DFT results

Crystal; Space group; Case; Functional; Remark; Result
amorphous In-Ga-Zn oxide (In:Ga:Zn = 1:1:2); -; "Zn atom (neighbours O at 1.86, 1.87 and 1.97 Å; nearest metal Ga at 2.89 Å; 2.34 Å from the defect) at an O vacancy (charge +1; the missing O was bonded to 2 Ga and 1 Zn; nearest metals Ga at 1.9 Å, Zn at 2.3 Å, Ga at 2.4 Å, Zn at 3.1 Å and Ga at 3.5 Å)"; r²SCAN; "a learned potential made the glass; this form is never the stable one in HSE06"; "s-orbital spin population in the atom's PAW sphere 0.009 electrons; on-site p spin magnetisation within the PAW radius 0.024 electrons; l = 2 spin population in the atom's PAW augmentation sphere 0.024 electrons"
isolated Mo adatom on strained Al(111) (in-plane εxx = εyy = −3%); -; -; transition-state theory on PBEsol; "not checked against measurements; the adatom is metastable, as it's lower once it enters or rearranges the surface; functionals disagree on its spin; the prefactor is assumed, and may be tenfold off"; "adatom hop rate per path along the easy diffusion direction at 25 °C 220000 s⁻¹; adatom hop rate per path along the easy diffusion direction at 100 °C 8.6e+06 s⁻¹; adatom hop rate per path along the easy diffusion direction at 250 °C 6.2e+08 s⁻¹; adatom hop rate per path along the easy diffusion direction at 400 °C 7e+09 s⁻¹"
an intermediate of the gas-phase protolysis Ta(OH)2Br3 + H2O → Ta(OH)3Br2 + HBr; -; singlet, whose only reacting bonds are the old H-O and the new Ta-O; ωB97M-V//ωB97X-D3(BJ); not checked against measurements; ΔH(298 K) relative to separated reactants -10.1 kJ mol⁻¹
the gas-phase silylation Sn(N(CH3)2)4 + Si2H6 → Sn(N(CH3)2)3(SiH3) + SiH3N(CH3)2; -; -; PBE0-D3(BJ)//ωB97X-D3(BJ); not checked against measurements; ΔrH(298 K) -67.4 kJ mol⁻¹
wurtzite-type ZnO containing Al at 4.17% of cation sites and charge-balancing cation vacancies at 2.08% of cation sites; -; σ = 0, Zn₄₅Al₂O₄₈ SQS (one configuration), homogeneous P reversal, wurtzite → h-BN-like → inverted wurtzite; HSE06 on r2SCAN+rVV10 geometries; -; calculated Eg (at the transition state) 2.7 eV
amorphous indium-gallium oxide (1:2 In:Ga); -; "O atom (bonded to 3 Ga; to 1 In and 2 Ga without the defect; 3.50 Å from the defect) at an O vacancy holding two H (charge +2; as one H on metal and a hydroxyl; the missing O was bonded to 2 In and 1 Ga; nearest metals Ga at 1.9 Å, In at 2.3 Å, In at 2.4 Å, In at 3.4 Å and Ga at 3.5 Å)"; LAK on r2SCAN geometries; "such values missed their lab check; a learned potential made the glass; includes a lasting rearrangement of the glass"; C_Q(¹⁷O) 4.43 MHz
the reaction TaCp(NH)* → Ta(Cp)* + NH* on N-terminated ε-TaN(10-11); -; -; r2SCAN+rVV10//rev-vdW-DF2; "the same calculation in rev-vdW-DF2 missed its lab check; no saddle was found on the path"; top of the proposed energy profile, referenced to the adsorbed reactant 0.52 eV
beta-Si₃N₄; P6₃/m, hexagonal; B_Si–Ti_Si complex, energetically preferred configuration in each charge state; HSE06; "the supercell may bias an open shell's anisotropy; not checked against measurements"; "biaxial strain coefficient of the formation energy, (001) plane, tensile strain positive, charge state q = 0 -31 meV/%; dE_f/dε for uniaxial stress ∥ [100] (ε > 0 in tension, q = 0, min. over orientations) -60 meV/%; rate of change of the formation energy with uniaxial-stress tensile strain along [100], q = 0, highest value over orientations 21 meV/%"
a bilayer of HfSSe (Se-Hf-S from the bottom) on HfSe2 in AbC BcA stacking; -; sites lettered from the bottom, anions in capitals, strained to a common lattice; HSE06 on r2SCAN+rVV10 geometries; not checked against measurements; calculated Eg 1.1 eV
C–O cleavage step CO(a) → C(a) + O(a) on the Mo(321) facet precovered by CO at a surface density of 9.0 per nm²; -; supercell area of 1.11 nm²; RPBE//rev-vdW-DF2; "the surface itself rearranges; the layer rearranges into a lower form than its reference; the layer has a lower arrangement that the search missed; counts from the reactant's rearranged layer; the search may have missed a lower arrangement of the layer; no saddle was found on the path"; top of the proposed energy profile, referenced to the adsorbed reactant 0.00 eV
amorphous indium-zinc oxide (5:1 In:Zn); -; In atom (bonded to 5 O at 2.07 to 2.33 Å), defect-free, melt-quenched sample 7; LAK on r2SCAN geometries; "such values missed their lab check, which had only other elements; a learned potential made the glass"; ¹¹⁵In nuclear quadrupole coupling constant (C_Q) 161 MHz
amorphous HfO2 with 6.7 OH per nm²; -; reacted BuPO3H2 (split into C4H10O3P (on Hf) and H (on O)), coverage 0.42 per nm²; r2SCAN on r2SCAN+rVV10 geometries; "one small patch, and a learned potential made the glass; other products may be lower"; ΔE_vac relative to the adsorbate-free surface 0.07 eV
monoclinic ZrO2; P21/c; Se on O's site, on the O site with 3 Zr neighbours at a mean 2.09 Å, net spin 0 μB at charge +4 and 1 μB at charge +3, in a metastable form at charge +4; HSE06; "it has rearranged away from the named sites; one charge is never the lowest (negative U); such values missed their lab check"; emission bandwidth at 0 K for electron capture by a center of charge +4 0.50 eV
a free-standing (111) film of 6 cation layers cut from polar orthorhombic (Pca21) HfO2; -; polar axis c, 1×2 cell, with 2 × (OH⁻ added on the positive face and H⁺ added on the negative face), doped with 1 Si for Hf per 90 Å² cell, dopants in the middle layers; PBEsol on r2SCAN+rVV10 geometries; not checked against measurements; ΔE_sol (reactant α-cristobalite, product m-HfO₂) 1.976 eV per Si
bond-breaking step that turns adsorbed Hf(NH₂)F₃ into adsorbed Hf(NH)F₃ plus hydrogen adatom on Hf/N-terminated HfN(100); -; -; RPBE//rev-vdW-DF2; this method puts whole depositions too far uphill; reaction energy with each species adsorbed separately -0.46 eV
defect-free freestanding 1H-MoS₂ monolayer with one S atom on it; -; TS geometry for crossing the membrane; r2SCAN+rVV10; "bonds of the sheet break open; the guest pulls one of the sheet's atoms from its place; changing places with one of the sheet's atoms may be far easier"; "highest harmonic wavenumber of the guest with the sheet frozen 549 cm-1; 2nd highest harmonic vibrational frequency of the guest (sheet fixed) 511 cm-1; frozen-sheet harmonic wavenumber, 3rd highest guest mode, signed (negative for imaginary) -128 cm-1"
ZnSe; -; Pb_Zn, energetically preferred configuration in each charge state; HSE06; not checked against measurements; diagonal component of the isotropic elastic dipole tensor, P11 = P22 = P33 (charge state 0, positive for lattice expansion) 10.3 eV
bilayer of GaSe-type GaInS2 (S-Ga-In-S from the bottom) on SnSe2 in AbC AccA stacking; -; stacking notation starts at the bottom, capitals mark anions, common in-plane lattice imposed on the layers; optB86b-vdW; not checked against measurements; "potential step (top vacuum minus bottom vacuum) -263.7 mV; rigid-layer shear mode frequency 13.8 cm-1; interlayer breathing frequency ωLB in the rigid-layer model 27.5 cm-1"
bare Cu(111); -; "C atom (bonded to 3 H and C; one of 6 alike) of intact adsorbed W(NtBu)2(NMe2)2, coverage 0.67 per nm²"; RPBE ΔSCF on r2SCAN+rVV10 geometries; "its lab check passed, but had no case like this; the hole is probably overscreened in this small cell; a charge-transfer final state, so the main line may lie higher"; C 1s BE (vs. EF, one-point calibration to experiment) 285.27 eV
the reaction SiH3CH3* → CH3* + SiH3* on Ru/Si-terminated CsCl-type RuSi(110) precovered with 6.2 CO per nm²; -; 0.97 nm² cell; r2SCAN+rVV10//rev-vdW-DF2; "the same calculation in rev-vdW-DF2 missed its lab check on clean surfaces' barriers; it may split as it lands; the surface itself rearranges"; intrinsic activation energy of the surface step, from the adsorbed reactant 1.55 eV
hexagonal La₂O₃; -; Hf_La–N_O complex, charge 0, at a 4-fold site of O, C3v symmetry, local vibrational mode: the highest of 3, mainly a stretch of Hf-N; r²SCAN; its lab check passed, but had no case like this; "harmonic wavenumber 754 cm-1; harmonic frequency ω with nitrogen-15 substituted for the defect's nitrogen-14 atom 737 cm-1"
Zr-N cleavage by aqueous HF₂⁻ etchant on surface-oxidized Zr nitride (surface cluster model Zr(OH)₃-NHZr(OH)₃); -; 3 additional explicit H₂O, etchant at 1 mol L⁻¹, path starting with binding of the new group at the metal center; LC-ωPBE-D3(BJ)/SMD//B3LYP-D4; "this method missed its lab check; includes the metal's uptake of water; the metal may hold too few waters; forms with a further bridge, which can be much lower, were left out"; "G_rel of the reactant complex (RC) at 25 °C, with the infinitely separated reactants set to zero -132.6 kJ mol⁻¹; Gibbs free energy change at 25 °C from the separated reactants to transition state 1 (Zr-F bond-forming step) -111.4 kJ mol⁻¹; relative free energy ΔG of IM1 at 25 °C (bond still intact, new ligand other than water at the metal centre, separated reactants taken as zero) -172.6 kJ mol⁻¹; free energy of the second transition state (formation of the Zr–F bond) relative to the isolated reactants at 25 °C -150.2 kJ mol⁻¹; G(INT2) − G(separated reactants) at 25 °C (bond intact, new non-aqua ligand on the metal) -215.9 kJ mol⁻¹; Gibbs energy ΔG of the Zr–N bond-breaking transition state TS3 at 25 °C referenced to infinitely separated reactants -144.2 kJ mol⁻¹"
Ge; -; B_Ge–S_Ge complex, spin magnetic moments of 0 and 1 μB in charge states +1 and 0, respectively; r²SCAN; -; "mass-weighted atomic displacement between the relaxed +1 and 0 charge states 3.10 amu^½ Å; largest atomic displacement between the +1 and 0 charge states 0.22 Å"
cyclo[C(CH₃)(SiI)CHCHCHCH]* → cyclo[C(CH₃)(Si)CHCHCHCH]* + I* on the Si-terminated HfSi(210) surface (b < c < a setting); -; -; r2SCAN+rVV10//rev-vdW-DF2; not checked against measurements; reaction energy with each species adsorbed separately 0.20 eV